Calculated properties

## Bi2S3 (Pccn, No. 56)
HSE06 results
calculated bandgap energy: 2.36 eV
experiment: Bi2S3 (Pnma): band gap 1.3 eV (298 K)

## Nb3W7 (C2/m, No. 12)
TM results
DOS near EF (about ±0.2 eV): 0.436 states/eV per atom

## C11H13ClN2O (P-1, No. 2), +1.5% strain along the [100] axis, no transverse cell relaxation
r2SCAN+D4 results
remark: doubtful
hole effective mass mh* harmonically averaged over directions: 5.811 m₀

## V2Pt3 (I4/mmm, No. 139)
PET-OMAD-S (machine-learned potential) results
formation energy from the elements: -0.56 eV atom⁻¹

## Sn3GeO8 (Pmmm, No. 47), -0.5% equibiaxial strain in (010)
LDA results
conduction-band effective mass: 0.16 m₀

## Cs2RbTl3I6 (C2/m, No. 12)
HSE06 results
remark: doubtful
hole effective mass mh* harmonically averaged over directions: 2.721 m₀

## NbW (Amm2, No. 38), [001] axis strained uniaxially by +1.6%
MACE-MPA-0 (machine-learned potential) results
E_strain: 2.527 meV per atom
uniaxial normal stress (compression negative): 3.029 GPa

## PtPdGe2 (Pmn2_1, No. 31), -0.75% equibiaxial strain in (001)
rev-vdW-DF2 results
calculated bandgap energy: 0.00 eV

## ScOBr (C2/m, No. 12)
revTPSS results
calculated Eg (direct): 3.617 eV

## MgMoN2 (P63mc)
LDA results
remark: doubtful: the gap is so narrow that the bands may be crossed or inverted
calculated Eg (direct): 1.318 eV

## Ge2SiN4 (I-42d)
PBEsol results
cell volume per atom: 10.7 Å³/atom

## TiTaNiGa5 (P4/mmm, No. 123), in the TiTaNiAl5 lattice
TM results
net magnetic moment μ: 0.13 Bohr magnetons per atom

## Ti5W4Al (P4/mmm, No. 123)
SevenNet-l3i5 (machine-learned potential) results
formation energy from the elements: -0.25 eV atom⁻¹

## YNi4Si6 (I-42m, No. 121)
MS0 results
cell volume per atom: 13.9 Å³/atom

## C26H12S8 (P-1)
rVV10 results
formation energy from the elements: 0.04 eV atom⁻¹

## SiO2 (I41/amd)
HSE06@PBE results
calculated bandgap energy: 8.18 eV
experiment: SiO2 (phase not stated): band gap 9.0 eV (300 K)